{"formula": "layered antiperovskite Na4OI2", "case": "hole carriers", "xc": "r2SCAN with spin–orbit coupling", "remark": "The holes are so heavy that they may hop rather than move in bands, which the calculation assumes", "Seebeck coefficient at 600 K (doping 1e+18 per cm³) [μV/K]": 837, "Seebeck coefficient at 600 K (doping 1e+19 per cm³) [μV/K]": 639, "Seebeck coefficient at 600 K (doping 1e+20 per cm³) [μV/K]": 441, "Seebeck coefficient at 600 K (doping 1e+21 per cm³) [μV/K]": 248}
{"formula": "AlYS3", "sg": "No. 62", "case": "hole carriers", "xc": "HSE06 with spin–orbit coupling", "Seebeck coefficient at 600 K (doping 1e+18 per cm³) [μV/K]": 608, "Seebeck coefficient at 600 K (doping 1e+19 per cm³) [μV/K]": 412, "Seebeck coefficient at 600 K (doping 1e+20 per cm³) [μV/K]": 229, "Seebeck coefficient at 600 K (doping 1e+21 per cm³) [μV/K]": 93}
{"formula": "K2H7P3O9", "sg": "No. 2", "case": "n-type conduction", "xc": "r2SCAN with spin–orbit coupling", "Seebeck coefficient at 600 K (doping 1e+18 per cm³) [μV/K]": -719, "Seebeck coefficient at 600 K (doping 1e+19 per cm³) [μV/K]": -521, "Seebeck coefficient at 600 K (doping 1e+20 per cm³) [μV/K]": -322, "Seebeck coefficient at 600 K (doping 1e+21 per cm³) [μV/K]": -116}
{"formula": "GaH2(BH4)", "sg": "C2/c", "case": "electrons", "xc": "HSE06 with spin–orbit coupling", "Seebeck coefficient at 600 K (doping 1e+18 per cm³) [μV/K]": -631, "Seebeck coefficient at 600 K (doping 1e+19 per cm³) [μV/K]": -434, "Seebeck coefficient at 600 K (doping 1e+20 per cm³) [μV/K]": -250, "Seebeck coefficient at 600 K (doping 1e+21 per cm³) [μV/K]": -99}
{"formula": "columbite-type calcium metaniobate", "case": "hole carriers", "xc": "r2SCAN with spin–orbit coupling", "Seebeck coefficient at 600 K (doping 1e+18 per cm³) [μV/K]": 814, "Seebeck coefficient at 600 K (doping 1e+19 per cm³) [μV/K]": 616, "Seebeck coefficient at 600 K (doping 1e+20 per cm³) [μV/K]": 418, "Seebeck coefficient at 600 K (doping 1e+21 per cm³) [μV/K]": 228}
{"formula": "OsPS", "sg": "No. 14", "case": "n-type conduction", "xc": "HSE06 with spin–orbit coupling", "Seebeck coefficient at 600 K (doping 1e+18 per cm³) [μV/K]": -666, "Seebeck coefficient at 600 K (doping 1e+19 per cm³) [μV/K]": -468, "Seebeck coefficient at 600 K (doping 1e+20 per cm³) [μV/K]": -279, "Seebeck coefficient at 600 K (doping 1e+21 per cm³) [μV/K]": -127}
{"formula": "ordered Hf0.5Zr0.5GeO4", "sg": "No. 119", "case": "hole carriers", "xc": "r2SCAN with spin–orbit coupling", "Seebeck coefficient at 600 K (doping 1e+18 per cm³) [μV/K]": 808, "Seebeck coefficient at 600 K (doping 1e+19 per cm³) [μV/K]": 610, "Seebeck coefficient at 600 K (doping 1e+20 per cm³) [μV/K]": 413, "Seebeck coefficient at 600 K (doping 1e+21 per cm³) [μV/K]": 224}
{"formula": "Al14Ca11O32", "sg": "No. 5", "case": "n-type conduction", "xc": "HSE06 with spin–orbit coupling", "Seebeck coefficient at 600 K (doping 1e+18 per cm³) [μV/K]": -503, "Seebeck coefficient at 600 K (doping 1e+19 per cm³) [μV/K]": -307, "Seebeck coefficient at 600 K (doping 1e+20 per cm³) [μV/K]": -132}
{"formula": "YS2", "sg": "C2/m", "case": "holes", "xc": "r2SCAN with spin–orbit coupling", "Seebeck coefficient at 600 K (doping 1e+18 per cm³) [μV/K]": 717, "Seebeck coefficient at 600 K (doping 1e+19 per cm³) [μV/K]": 519, "Seebeck coefficient at 600 K (doping 1e+20 per cm³) [μV/K]": 323, "Seebeck coefficient at 600 K (doping 1e+21 per cm³) [μV/K]": 148}
{"formula": "Hf2Ba3O5S2", "sg": "No. 139", "case": "hole carriers", "xc": "HSE06 with spin–orbit coupling", "Seebeck coefficient at 600 K (doping 1e+18 per cm³) [μV/K]": 756, "Seebeck coefficient at 600 K (doping 1e+19 per cm³) [μV/K]": 558, "Seebeck coefficient at 600 K (doping 1e+20 per cm³) [μV/K]": 361, "Seebeck coefficient at 600 K (doping 1e+21 per cm³) [μV/K]": 167}
{"formula": "LaCuS2", "sg": "P21/c", "case": "holes", "xc": "HSE06 with spin–orbit coupling", "Seebeck coefficient at 600 K (doping 1e+18 per cm³) [μV/K]": 551, "Seebeck coefficient at 600 K (doping 1e+19 per cm³) [μV/K]": 355, "Seebeck coefficient at 600 K (doping 1e+20 per cm³) [μV/K]": 179, "Seebeck coefficient at 600 K (doping 1e+21 per cm³) [μV/K]": 80}
{"formula": "In7Te10", "sg": "No. 155", "case": "hole carriers", "xc": "HSE06", "Seebeck coefficient at 600 K (doping 1e+18 per cm³) [μV/K]": 658, "Seebeck coefficient at 600 K (doping 1e+19 per cm³) [μV/K]": 459, "Seebeck coefficient at 600 K (doping 1e+20 per cm³) [μV/K]": 257, "Seebeck coefficient at 600 K (doping 1e+21 per cm³) [μV/K]": 28}
{"formula": "HfP2", "sg": "Pnma", "case": "electrons", "xc": "HSE06 with spin–orbit coupling", "Seebeck coefficient at 600 K (doping 1e+18 per cm³) [μV/K]": 2, "Seebeck coefficient at 600 K (doping 1e+19 per cm³) [μV/K]": 2, "Seebeck coefficient at 600 K (doping 1e+20 per cm³) [μV/K]": 0, "Seebeck coefficient at 600 K (doping 1e+21 per cm³) [μV/K]": -18}
{"formula": "BiScV2O8", "sg": "P-3m1", "case": "holes", "xc": "r2SCAN with spin–orbit coupling", "Seebeck coefficient at 600 K (doping 1e+18 per cm³) [μV/K]": 741, "Seebeck coefficient at 600 K (doping 1e+19 per cm³) [μV/K]": 542, "Seebeck coefficient at 600 K (doping 1e+20 per cm³) [μV/K]": 345, "Seebeck coefficient at 600 K (doping 1e+21 per cm³) [μV/K]": 153}
{"formula": "C2H3KN8O2", "sg": "No. 2", "case": "hole carriers", "xc": "r2SCAN with spin–orbit coupling", "remark": "The holes are so heavy that they may hop rather than move in bands, which the calculation assumes", "Seebeck coefficient at 600 K (doping 1e+18 per cm³) [μV/K]": 743, "Seebeck coefficient at 600 K (doping 1e+19 per cm³) [μV/K]": 545, "Seebeck coefficient at 600 K (doping 1e+20 per cm³) [μV/K]": 346, "Seebeck coefficient at 600 K (doping 1e+21 per cm³) [μV/K]": 144}
{"formula": "Bi2PrO4I", "sg": "No. 123", "case": "hole carriers", "xc": "HSE06", "Seebeck coefficient at 600 K (doping 1e+18 per cm³) [μV/K]": 680, "Seebeck coefficient at 600 K (doping 1e+19 per cm³) [μV/K]": 482, "Seebeck coefficient at 600 K (doping 1e+20 per cm³) [μV/K]": 285, "Seebeck coefficient at 600 K (doping 1e+21 per cm³) [μV/K]": 113}
{"formula": "ordered BaZr0.25Ti0.75O3", "sg": "No. 166", "case": "n-type conduction", "xc": "r2SCAN with spin–orbit coupling", "Seebeck coefficient at 600 K (doping 1e+18 per cm³) [μV/K]": -573, "Seebeck coefficient at 600 K (doping 1e+19 per cm³) [μV/K]": -377, "Seebeck coefficient at 600 K (doping 1e+20 per cm³) [μV/K]": -197, "Seebeck coefficient at 600 K (doping 1e+21 per cm³) [μV/K]": -96}
{"formula": "GaAuMg2Se4", "sg": "No. 121", "case": "hole carriers", "xc": "r2SCAN with spin–orbit coupling", "remark": "The undoped crystal's own electrons and holes change the coefficient by 10 μV/K or more up to 10¹⁸ per cm³ at 900 K, and the second set's often at heavier doping and lower temperature too. Those values hang on the gap, and on giving electrons and holes the same relaxation time. r2SCAN usually makes a gap too narrow. HSE06 gives these bands a gap of 1.85 eV", "Seebeck coefficient at 600 K (doping 1e+18 per cm³) [μV/K]": 802, "Seebeck coefficient at 600 K (doping 1e+19 per cm³) [μV/K]": 603, "Seebeck coefficient at 600 K (doping 1e+20 per cm³) [μV/K]": 405, "Seebeck coefficient at 600 K (doping 1e+21 per cm³) [μV/K]": 208}
{"formula": "Ag3CsSe2", "sg": "No. 12", "case": "hole carriers", "xc": "r2SCAN with spin–orbit coupling", "remark": "The undoped crystal's own electrons and holes change the coefficient by 10 μV/K or more up to 10¹⁸ per cm³ at 600 K and up to 10¹⁹ at 900 K, and the second set's often at heavier doping and lower temperature too. Those values, of which some even have their sign reversed, hang on the gap, and on giving electrons and holes the same relaxation time. r2SCAN usually makes a gap too narrow. HSE06 gives these bands a gap of 0.94 eV", "Seebeck coefficient at 600 K (doping 1e+18 per cm³) [μV/K]": 346, "Seebeck coefficient at 600 K (doping 1e+19 per cm³) [μV/K]": 433, "Seebeck coefficient at 600 K (doping 1e+20 per cm³) [μV/K]": 244, "Seebeck coefficient at 600 K (doping 1e+21 per cm³) [μV/K]": 93}
{"formula": "thallium(I) oxide", "sg": "No. 166", "case": "n-type conduction", "xc": "r2SCAN with spin–orbit coupling", "remark": "The undoped crystal's own electrons and holes change the coefficient by 10 μV/K or more up to 10¹⁸ per cm³ at 600 K and up to 10¹⁹ at 900 K, and the second set's often at heavier doping and lower temperature too. Those values hang on the gap, and on giving electrons and holes the same relaxation time. r2SCAN usually makes a gap too narrow. HSE06 gives these bands a gap of 0.89 eV", "Seebeck coefficient at 600 K (doping 1e+18 per cm³) [μV/K]": -527, "Seebeck coefficient at 600 K (doping 1e+19 per cm³) [μV/K]": -349, "Seebeck coefficient at 600 K (doping 1e+20 per cm³) [μV/K]": -169, "Seebeck coefficient at 600 K (doping 1e+21 per cm³) [μV/K]": -58}
{"formula": "CuYCaS3", "sg": "No. 63", "case": "n-type conduction", "xc": "r2SCAN with spin–orbit coupling", "Seebeck coefficient at 600 K (doping 1e+18 per cm³) [μV/K]": -568, "Seebeck coefficient at 600 K (doping 1e+19 per cm³) [μV/K]": -370, "Seebeck coefficient at 600 K (doping 1e+20 per cm³) [μV/K]": -182, "Seebeck coefficient at 600 K (doping 1e+21 per cm³) [μV/K]": -53}
{"formula": "double perovskite MoZnSr2O6", "sg": "No. 87", "case": "n-type conduction", "xc": "r2SCAN with spin–orbit coupling", "Seebeck coefficient at 600 K (doping 1e+18 per cm³) [μV/K]": -763, "Seebeck coefficient at 600 K (doping 1e+19 per cm³) [μV/K]": -565, "Seebeck coefficient at 600 K (doping 1e+20 per cm³) [μV/K]": -368, "Seebeck coefficient at 600 K (doping 1e+21 per cm³) [μV/K]": -183}
{"formula": "BaH2SiP4O14", "sg": "P-1", "case": "electrons", "xc": "HSE06 with spin–orbit coupling", "Seebeck coefficient at 600 K (doping 1e+18 per cm³) [μV/K]": -504, "Seebeck coefficient at 600 K (doping 1e+19 per cm³) [μV/K]": -308, "Seebeck coefficient at 600 K (doping 1e+20 per cm³) [μV/K]": -132}
{"formula": "potassium tetrabromoplatinate(II)", "sg": "No. 123", "case": "n-type conduction", "xc": "HSE06 with spin–orbit coupling", "Seebeck coefficient at 600 K (doping 1e+18 per cm³) [μV/K]": -594, "Seebeck coefficient at 600 K (doping 1e+19 per cm³) [μV/K]": -396, "Seebeck coefficient at 600 K (doping 1e+20 per cm³) [μV/K]": -208, "Seebeck coefficient at 600 K (doping 1e+21 per cm³) [μV/K]": -64}
{"formula": "TiAg3Y3S8", "sg": "No. 166", "case": "n-type conduction", "xc": "r2SCAN with spin–orbit coupling", "remark": "The undoped crystal's own electrons and holes change the coefficient by 10 μV/K or more up to 10¹⁸ per cm³ at 600 K and up to 10¹⁹ at 900 K, and the second set's often at heavier doping and lower temperature too. Those values, of which some even have their sign reversed, hang on the gap, and on giving electrons and holes the same relaxation time. r2SCAN usually makes a gap too narrow. HSE06 gives these bands a gap of 1.70 eV", "Seebeck coefficient at 600 K (doping 1e+18 per cm³) [μV/K]": -699, "Seebeck coefficient at 600 K (doping 1e+19 per cm³) [μV/K]": -580, "Seebeck coefficient at 600 K (doping 1e+20 per cm³) [μV/K]": -383, "Seebeck coefficient at 600 K (doping 1e+21 per cm³) [μV/K]": -186}
{"formula": "VNbBaO6", "sg": "No. 143", "case": "n-type conduction", "xc": "r2SCAN with spin–orbit coupling", "remark": "The electrons are so heavy that they may hop rather than move in bands, which the calculation assumes", "Seebeck coefficient at 600 K (doping 1e+18 per cm³) [μV/K]": -861, "Seebeck coefficient at 600 K (doping 1e+19 per cm³) [μV/K]": -662, "Seebeck coefficient at 600 K (doping 1e+20 per cm³) [μV/K]": -464, "Seebeck coefficient at 600 K (doping 1e+21 per cm³) [μV/K]": -267}
{"formula": "Mg3Sr4F14", "sg": "No. 189", "case": "n-type conduction", "xc": "r2SCAN with spin–orbit coupling", "Seebeck coefficient at 600 K (doping 1e+18 per cm³) [μV/K]": -504, "Seebeck coefficient at 600 K (doping 1e+19 per cm³) [μV/K]": -308, "Seebeck coefficient at 600 K (doping 1e+20 per cm³) [μV/K]": -131}
{"formula": "SrBiGaO5", "sg": "C2/c", "case": "electrons", "xc": "HSE06 with spin–orbit coupling", "Seebeck coefficient at 600 K (doping 1e+18 per cm³) [μV/K]": -459, "Seebeck coefficient at 600 K (doping 1e+19 per cm³) [μV/K]": -265, "Seebeck coefficient at 600 K (doping 1e+20 per cm³) [μV/K]": -102}
{"formula": "palladium bromide", "sg": "No. 15", "case": "n-type conduction", "xc": "HSE06 with spin–orbit coupling", "Seebeck coefficient at 600 K (doping 1e+18 per cm³) [μV/K]": -639, "Seebeck coefficient at 600 K (doping 1e+19 per cm³) [μV/K]": -442, "Seebeck coefficient at 600 K (doping 1e+20 per cm³) [μV/K]": -252, "Seebeck coefficient at 600 K (doping 1e+21 per cm³) [μV/K]": -107}
{"formula": "ammonium trifluoroberyllate", "sg": "No. 14", "case": "n-type conduction", "xc": "HSE06 with spin–orbit coupling", "Seebeck coefficient at 600 K (doping 1e+18 per cm³) [μV/K]": -521, "Seebeck coefficient at 600 K (doping 1e+19 per cm³) [μV/K]": -324, "Seebeck coefficient at 600 K (doping 1e+20 per cm³) [μV/K]": -145}
{"formula": "cadmium sulphide", "sg": "No. 160", "case": "hole carriers", "xc": "HSE06 with spin–orbit coupling", "Seebeck coefficient at 600 K (doping 1e+18 per cm³) [μV/K]": 666, "Seebeck coefficient at 600 K (doping 1e+19 per cm³) [μV/K]": 469, "Seebeck coefficient at 600 K (doping 1e+20 per cm³) [μV/K]": 276, "Seebeck coefficient at 600 K (doping 1e+21 per cm³) [μV/K]": 114}
{"formula": "Ag3InAs2O8", "sg": "No. 12", "case": "hole carriers", "xc": "HSE06 with spin–orbit coupling", "Seebeck coefficient at 600 K (doping 1e+18 per cm³) [μV/K]": 772, "Seebeck coefficient at 600 K (doping 1e+19 per cm³) [μV/K]": 573, "Seebeck coefficient at 600 K (doping 1e+20 per cm³) [μV/K]": 375, "Seebeck coefficient at 600 K (doping 1e+21 per cm³) [μV/K]": 177}